Simulation summary

monoclinic As2BaHfO8 [No. 12] / SevenNet-0 (machine-learned potential) (remark: without LO-TO splitting) / highest-frequency Γ mode without LO–TO splitting: 909 cm^-1
orthorhombic CuW [No. 59] / SCAN+rVV10 / electronic density of states near the Fermi level (within about 0.2 eV): 0.406 states/eV per atom / Fermi velocity averaged over the Fermi surface: 5.509 10⁵ m/s
tetragonal Al4Ga3P7 [No. 119], lattice parameters set to Ga3Al4As7 values / LC-ωPBE / calculated lowest direct band-gap energy E_dir: 6.792 eV
tetragonal Br3K2Na [No. 139] / PET-MAD-S 1.6 (machine-learned potential) / incompressibility: 17 GPa
rhombohedral GeMgO6Y2 [No. 148] / RS-DDH / calculated lowest direct band-gap energy E_dir: 7.400 eV
monoclinic NbSe4Y [No. 15], +1% isotropic strain within the (010) plane / PET-MAD-S 1.6 (machine-learned potential) / minimum optical phonon frequency ω_min at the Γ point (imaginary modes negative): 62.81 cm^-1
Mg3Zn2Se2Te3 [R3m], +1% biaxial strain in the (10-10) plane / DD-RSH-CAM / calculated lowest direct band-gap energy E_dir: 2.304 eV
tetragonal GeSi7 [No. 115], (001)-plane biaxial strain: +4.5%, cell clamped out of plane / DFT-r2SCAN / elastic strain energy: 52.10 meV per atom / direction-averaged in-plane stress σip (positive for tension): 8.308 GPa
La2PtCu3 [Pmm2] / rev-vdW-DF2 / electronic density of states near the Fermi level (within about 0.4 eV): 0.638 states/eV per atom
tetragonal AsGaNi5 [No. 123] / LAK / electronic density of states near the Fermi level (within about 0.2 eV): 0.240 states/eV per atom
trigonal S4SnTi [No. 164], +2.25% isotropic strain within the (0001) plane / TASK / calculated E_gap: 0.8 eV
cubic CrFeV2 [No. 225] / HISS / minimum optical phonon frequency ω_min at the Γ point (imaginary modes negative): 290.2 cm^-1
monoclinic aluminium phosphate [No. 4], +2.4% isotropic strain within the (001) plane / SOGGA / calculated E_gap: 5.5 eV [observed: unstrained AlPO4 (phase not stated): optical gap 8.1 eV]
monoclinic lithium orthotantalate [No. 12], +1% isotropic strain within the (001) plane / DFT-r2SCAN / elastic strain energy: 1.278 meV per atom / direction-averaged in-plane stress σip (positive for tension): 2.143 GPa
tetragonal Al3GaN2P2 [No. 139] / DFT-HSE06 / E_form: -0.1 eV/atom
cubic copper germanide [No. 221] / DFT-PBEsol (remark: without LO-TO splitting) / highest-frequency Γ mode without LO–TO splitting: 223 cm^-1